DFT results

[DFT-r2SCAN] ZrTi3N4 (Pm-3m, No. 221): mean density of states in a window of roughly ±0.2 eV centred on E_F = 0.425 states/eV per atom
[DFT-PBE] γ-nickel: mean density of states in a window of roughly ±0.2 eV centred on E_F = 1.688 states/eV per atom, average Fermi velocity = 2.818 10⁵ m/s, DOS spin polarization near E_F = -79.31 %, maximum local spin moment = 0.683 μB; vs experiment: ordered moment = 0.6 μB (fcc, for Ni, 0 K, neutron diffraction)
[vdW-DF2] PbGe7 (P3m1, No. 156): mean density of states in a window of roughly ±0.2 eV centred on E_F = 0.186 states/eV per atom
[PBE+D3(BJ)] zinc silicon nitride (P-6m2, No. 187), under an applied pressure of 3 GPa: mean density of states in a window of roughly ±0.2 eV centred on E_F = 0.264 states/eV per atom, average Fermi velocity = 5.232 10⁵ m/s
[DFT-r2SCAN] BaHfGe2Cl (Cc, No. 9), -2.4% uniaxial strain parallel to [100]: mean density of states in a window of roughly ±0.2 eV centred on E_F = 0.387 states/eV per atom, strain energy = 3.114 meV/atom, applied uniaxial stress (σ > 0 for tension) = -1.379 GPa
[DFT-PBEsol] TiNbN2 (P4/mmm, No. 123), -1.5% (001) biaxial strain: mean density of states in a window of roughly ±0.2 eV centred on E_F = 0.456 states/eV per atom, average Fermi velocity = 7.762 10⁵ m/s, strain energy = 10.82 meV/atom, half-trace of the in-plane stress tensor (compression negative) = -11.63 GPa
[DFT (LDA)] L12 FePt3 (Pm-3m, No. 221) (remark: not the ground state): mean density of states in a window of roughly ±0.2 eV centred on E_F = 1.218 states/eV per atom, average Fermi velocity = 2.754 10⁵ m/s, DOS spin polarization near E_F = -41.72 %, maximum local spin moment = 3.175 μB; vs experiment: ordered moment = 3.3 μB (for Fe)
[vdW-DF-cx] TiGa3O6 (R3, No. 146), in the TiIn3O6 lattice: mean density of states in a window of roughly ±0.2 eV centred on E_F = 0.204 states/eV per atom
[WC] body-centered cubic tungsten: mean density of states in a window of roughly ±0.2 eV centred on E_F = 0.454 states/eV per atom, average Fermi velocity = 8.202 10⁵ m/s
[DFT-PBEsol] Sn4As3 (R-3m, No. 166) (remark: doubtful): mean density of states in a window of roughly ±0.2 eV centred on E_F = 0.351 states/eV per atom
[LDA (VWN)] WMo2 (Fmmm, No. 69): mean density of states in a window of roughly ±0.2 eV centred on E_F = 0.584 states/eV per atom, average Fermi velocity = 7.338 10⁵ m/s
[RPBE] rhombohedral antimony, -1% (0001) biaxial strain (remark: doubtful: the k-mesh, or the interpolation on it, may be too coarse): mean density of states in a window of roughly ±0.2 eV centred on E_F = 0.090 states/eV per atom
[DFT-PBEsol] FeS (F-43m): mean density of states in a window of roughly ±0.2 eV centred on E_F = 0.830 states/eV per atom, average Fermi velocity = 4.018 10⁵ m/s, DOS spin polarization near E_F = 18.88 %, maximum local spin moment = 0.445 μB; vs experiment: FeS (hexagonal): ordered moment = 4 μB (for Fe, neutron diffraction)
[DFT-r2SCAN] Sn5C3 (P-43m, No. 215) (remark: doubtful): mean density of states in a window of roughly ±0.2 eV centred on E_F = 0.167 states/eV per atom
[DFT-PBE] MoH (P42/mmc, No. 131): mean density of states in a window of roughly ±0.2 eV centred on E_F = 0.539 states/eV per atom, average Fermi velocity = 5.053 10⁵ m/s
[DFT-PBE] cobalt phosphorus trisulfide (C2/m, No. 12): mean density of states in a window of roughly ±0.2 eV centred on E_F = 0.398 states/eV per atom